DFT results

Crystal  Space group  System  Functional  Remark  Result
triclinic ZnGa$_{2}$Te$_{3}$S  P1  free carriers (electrons)  HSE06 with spin–orbit coupling  -  Seebeck coefficient at 300 K and a carrier concentration of 1e+18 cm⁻³ -313 uV/K; Seebeck coefficient at 300 K and a carrier concentration of 1e+19 cm⁻³ -136 uV/K; Seebeck coefficient at 300 K and a carrier concentration of 1e+20 cm⁻³ -60 uV/K
monoclinic Ba$_{8}$PtSi$_{2}$O$_{14}$  C2/m  holes in the valence band  r²SCAN with spin–orbit coupling  The holes are so heavy that they may hop rather than move in bands, which the calculation assumes  Seebeck coefficient at 300 K and a carrier concentration of 1e+18 cm⁻³ 726 uV/K; Seebeck coefficient at 300 K and a carrier concentration of 1e+19 cm⁻³ 527 uV/K; Seebeck coefficient at 300 K and a carrier concentration of 1e+20 cm⁻³ 327 uV/K; Seebeck coefficient at 300 K and a carrier concentration of 1e+21 cm⁻³ 111 uV/K
monoclinic Cu$_{2}$HgSiTe$_{3}$S  Cm  holes in the valence band  HSE06 with spin–orbit coupling  -  Seebeck coefficient at 300 K and a carrier concentration of 1e+18 cm⁻³ 367 uV/K; Seebeck coefficient at 300 K and a carrier concentration of 1e+19 cm⁻³ 186 uV/K; Seebeck coefficient at 300 K and a carrier concentration of 1e+20 cm⁻³ 72 uV/K; Seebeck coefficient at 300 K and a carrier concentration of 1e+21 cm⁻³ 42 uV/K
hexagonal CaCdSn  P-62m  free carriers (electrons)  r²SCAN with spin–orbit coupling  The undoped crystal's own electrons and holes change the coefficient by 10 μV/K or more up to 10²⁰ per cm³ at 300 K, up to 10²¹ at 600 K and up to 10²¹ at 900 K, and the second set's often at heavier doping and lower temperature too. Those values hang on the overlap, and on giving electrons and holes the same relaxation time. r2SCAN can close a real gap. HSE06 gives these bands no gap  Seebeck coefficient at 300 K and a carrier concentration of 1e+18 cm⁻³ -69 uV/K; Seebeck coefficient at 300 K and a carrier concentration of 1e+19 cm⁻³ -69 uV/K; Seebeck coefficient at 300 K and a carrier concentration of 1e+20 cm⁻³ -65 uV/K; Seebeck coefficient at 300 K and a carrier concentration of 1e+21 cm⁻³ -25 uV/K